Calculated properties

Compound; Space group; Case; Functional; Result
MoZr4N5; R-3m; -; HSE06; DOS within ~0.2 eV of EF 0.293 states/eV per atom
Co3Ru4W; Cmm2; at p = 1.5 GPa; r2SCAN; "DOS within ~0.2 eV of EF 0.934 states/eV per atom; spin polarisation in the vicinity of the Fermi level -5.34 %; maximum site-projected spin moment 1.330 μ_B"
GaSr4Si3; Pmm2; -; WC; DOS within ~0.2 eV of EF 0.353 states/eV per atom
SnIn3Au2Ni2; Pmm2; -; r2SCAN; DOS within ~0.2 eV of EF 0.395 states/eV per atom
Fe4C2AsSe; P-6m2; -; r2SCAN+rVV10; "DOS within ~0.2 eV of EF 0.566 states/eV per atom; spin polarisation in the vicinity of the Fermi level -32.92 %; maximum site-projected spin moment 2.426 μ_B"
NiAgGa4; P4/mmm; -1% uniaxial strain along [001]; BEEF-vdW; "DOS within ~0.2 eV of EF 0.411 states/eV per atom; longitudinal stress in uniaxial tension (+) or compression (−) -0.464 GPa"
Y3Zn2Ga; P-3m1; +2.4% biaxial strain in the (0001) plane; r2SCAN; "DOS within ~0.2 eV of EF 0.741 states/eV per atom; E(ε) − E(0) 12.42 meV atom⁻¹; mean biaxial stress (tension positive) 3.508 GPa"
RuCuAl4; P4/mmm; -; MS2; DOS within ~0.2 eV of EF 0.455 states/eV per atom